First-principles data

Compound & Space group & Case & Method & Remark & Result \\
\hline
NbMoS₃Se & P3m1, No. 156 & - & GFN1-xTB (tight binding) & doubtful: it relaxed to a cell whose proportions differ from the given one's by over 8% & mean density of states in a window of roughly ±0.2 eV centred on EF 0.754 states/eV per atom; elastic stiffness constant C11 117.9 GPa; elastic stiffness constant C12 38.42 GPa; elastic stiffness constant C13 12.28 GPa; elastic stiffness constant C33 99.85 GPa; elastic stiffness constant C44 -1.92 GPa \\
FeCo₆Pt intermetallic & P4/mmm, No. 123 & biaxially strained by +0.75% in the (110) plane & revPBE & - & mean density of states in a window of roughly ±0.2 eV centred on EF 1.136 states/eV per atom; spin polarisation near the Fermi level -67.85 %; maximum spin magnetic moment on a single atom 2.535 μB \\
NbAg intermetallic & P4/mmm, No. 123 & biaxially strained by -3% in the (001) plane & PBEsol & - & mean density of states in a window of roughly ±0.2 eV centred on EF 0.761 states/eV per atom; Fermi velocity averaged over the Fermi surface 6.111 10⁵ m/s; strain energy 27.81 meV/atom; direction-averaged in-plane stress σip (positive for tension) -9.349 GPa \\
CaF2-type cobalt disilicide & - & - & r2SCAN & - & mean density of states in a window of roughly ±0.2 eV centred on EF 0.313 states/eV per atom; Fermi velocity averaged over the Fermi surface 7.999 10⁵ m/s \\
white tin (tin) & - & - & optB88-vdW & - & mean density of states in a window of roughly ±0.2 eV centred on EF 0.477 states/eV per atom; Fermi velocity averaged over the Fermi surface 12.65 10⁵ m/s \\
Ru (ruthenium) & Fm3̄m, No. 225 & - & WC & - & mean density of states in a window of roughly ±0.2 eV centred on EF 1.052 states/eV per atom; Fermi velocity averaged over the Fermi surface 6.948 10⁵ m/s \\
AsSb₃ & Cm, No. 8 & - & rVV10 & doubtful & mean density of states in a window of roughly ±0.2 eV centred on EF 0.089 states/eV per atom \\
ordered Sn₃P₀.₅As₁.₅ & R3̄m, No. 166 & under 2 GPa pressure & PBE & doubtful & mean density of states in a window of roughly ±0.2 eV centred on EF 0.299 states/eV per atom \\